| formula | symmetry | system | functional | calculated E_g^dir [eV] |
|---|---|---|---|---|
| CdSnO2 | P4mm | under an applied pressure of 2 GPa | HSE06 | 1.662 |